Calculated properties

crystal; symmetry; case; functional; remark; result; measured
TiMo intermetallic; No. 65; -; EAM (force field); doubtful: it relaxed to a cell whose proportions differ from the given one's by over 8%; volume per atom 16.5 Å³ per atom; -
Sr2SnRuO6; I4/m; -; WC; -; "near-Fermi-level density of states (DOS, window half-width ≈ 0.2 eV) 0.494 states/eV per atom; spin polarization around the Fermi energy -99.73 %; maximum atom-resolved spin moment 1.223 Bohr magnetons"; -
zirconium chromium boride Zr2CrB2; No. 127; no spin; DFT-PBEsol; doubtful: it includes the strain energy of another functional's geometry; E − E(FM start) -9.31 meV per Cr atom; -
h-MgO; -; +0.75% uniaxial strain along [0001]; DFT-PBE; -; "a-axis length 3.510 Å; cell parameter along the c axis 4.262 Å; mass per unit volume 2.943 g/cm3; mean NN distance 2.027 Å; minimum first-shell distance around Mg 2.027 Å; longest Mg bond length in the first coordination shell 2.131 Å"; unstrained MgO (periclase, Fm-3m): density = 3.58 g/cm³ (298 K)
tantalum niobium carbide TaNbC; No. 164; -; DFT-PBE; doubtful; "modulus of rigidity (Hill average) 100.2 GPa; VRH-averaged elastic modulus E 263.9 GPa; C11 412.2 GPa; C12 162.5 GPa; C13 141.9 GPa; C33 440.2 GPa"; -
indium arsenide In6As; No. 166; -; PW91; -; near-Fermi-level density of states (DOS, window half-width ≈ 0.4 eV) 0.452 states/eV per atom; -
cadmium tin sulfide CdSnS3; No. 160; -; DFT (LDA); -; volume per atom 20.5 Å³ per atom; -
sodium ruthenium iridium oxide Na4RuIrO6; No. 5; +0.5% uniaxial strain along [100]; DFT-PBE; -; maximum atom-resolved spin moment 1.584 Bohr magnetons; -
beryllium zinc sulfide BeZn3S4; No. 156; -; DFT-PBEsol; -; "harmonic mean of the directional hole effective masses 0.489 mₑ; modulus of rigidity (Hill average) 37.66 GPa; VRH-averaged elastic modulus E 97.98 GPa; C11 130.8 GPa; C12 58.91 GPa"; -
1T-HfSe2; P-3m1; -1.6% biaxial strain in the (0001) plane; PET-OMAD-S+D3(BJ) (machine-learned potential); -; "E_strain 4.519 meV atom⁻¹; average in-plane stress (tensile positive) -2.044 GPa"; -
scandium aluminum nitride ScAlN2; No. 156; +3% biaxial strain in the (0001) plane, other dimensions held; DFT-PBEsol; -; mean electronic dielectric constant ε∞ 6.040; -
C6 Si5 Sn1; No. 156; -; PET-MAD-S 1.6 (machine-learned potential); -; C44 125.9 GPa; -
Li7 O6 Sb1; No. 146; +1.2% shear strain between [1-100] and [11-20]; DFT-r2SCAN; -; calculated E_gap 4.38 eV; -
As2 In6 P3 Sb1; No. 115; at 2 GPa; DFT-PBEsol; -; "a-axis length 4.231 Å; cell parameter along the c axis 17.91 Å; mass per unit volume 5.456 g/cm3; mean NN distance 2.566 Å; minimum first-shell distance around P 2.540 Å; longest P bond length in the first coordination shell 2.542 Å"; -
gamma-Ca2SiO4; -; +1% biaxial strain in the (100) plane; rigid-ion Morse (force field); -; "E_strain 1.391 meV atom⁻¹; average in-plane stress (tensile positive) 1.598 GPa"; -
MgCu2-type ScAl2; -; -; SCAN; -; near-Fermi-level density of states (DOS, window half-width ≈ 0.2 eV) 0.571 states/eV per atom; -